First-principles data

α-cristobalite SiO<sub>2</sub>(101) slab bearing 4.9 single silanols (≡Si-OH) per square nanometer of surface, band of the Si-O stretch of O bonded to Ir and Si (one mode per cell) at the reacting site after the step O-H* + Ir(MeCp)(chd) → O-Ir(chd)* + MeCpH (chd = 1,3-cyclohexadiene), 1.6 nm² cell by r2SCAN+rVV10 (remark: such values missed their lab check in r2SCAN+rVV10; the product may have lower forms) -> harmonic vibrational frequency 959 cm-1, ω<sub>harm</sub> (D in place of H) 963 cm-1
HfO<sub>2</sub> (Pca2<sub>1</sub>), nitrogen at the oxygen position complexed with silicon at the hafnium position (NO–SiHf), charge +3, at a 3-fold site of O, C1 symmetry, local vibrational mode: the 2nd highest of 2 by r²SCAN (remark: its lab check passed, but had no case like this) -> harmonic frequency 845 cm-1, harmonic wavenumber for ²⁸Si → ³⁰Si isotopic substitution at the Si atom of the defect 836 cm-1, ω<sub>harm</sub> (¹⁶O→¹⁸O, one O at 1.69 Å from defect Si) 828 cm-1
2H-WSe2 (P63/mmc), N on Se's site, 2H polytype, at the measured lattice, charge 0, C3v symmetry, local vibrational mode: the 3rd highest of 3, mostly of atoms other than the defect's N, in a phonon gap by r²SCAN (remark: its lab check passed, but had no case like this) -> harmonic frequency 162 cm-1
zinc blende ZnS (F-43m), phosphorus at the sulfur position (PS), charge +3, C1 symmetry, local vibrational mode: the 3rd highest of 4 found about its light atoms, mostly of atoms other than the defect's P, in a phonon gap by HSE06 at r2SCAN's lattice (remark: its lab check passed, but had no case like this; the defect has a further local mode, which wasn't calculated; the cell may be too small) -> harmonic mode frequency ω (64-site supercell, Brillouin zone sampled at one point) 271 cm-1
bare GaN(10-10), band of the symmetric Mo-N stretch of N bonded to three Ga and Mo (mixed with the Ga-N stretch of N bonded to three Ga and Mo; one mode per cell) at the reacting site after the step MoO2Cl2 → MoO2Cl* + Cl*, 1.0 nm² cell by rev-vdW-DF2 (remark: the product may have lower forms) -> harmonic vibrational frequency 671 cm-1
hydroxylated wurtzite ZnO(0001) slab carrying 5.6 bridging OH groups per square nanometer, band of the Zn-O stretch of O bonded to Mo and Zn (2 modes per cell) at the reacting site after the step O-H* + MoO2Cl2 → O-MoO2Cl* + HCl, 1.1 nm² cell by rev-vdW-DF2 (remark: such values missed their lab check in r2SCAN+rVV10; the slab has an unscreened polarization field; the product may have lower forms) -> mean harmonic wavenumber weighted by IR intensity 404 cm-1
3C-SiC (F-43m), carbon-on-silicon antisite defect complexed with a hydrogen interstitial defect (C<sub>Si</sub>–H<sub>i</sub>), 3C polytype, charge 0, C3v symmetry, local vibrational mode: the highest of 5, mainly a stretch of C-H by RPBE at r2SCAN's lattice (remark: rough, as the stretch pulls hard on its neighbours) -> harmonic frequency 2813 cm-1
A-La<sub>2</sub>O<sub>3</sub>, hafnium at the lanthanum position complexed with nitrogen at the oxygen position (HfLa–NO), charge 0, at a 4-fold site of O, C3v symmetry, local vibrational mode: the highest of 3, mainly a stretch of Hf-N by PBEsol at r2SCAN's lattice (remark: its lab check passed, but had no case like this) -> harmonic frequency 739 cm-1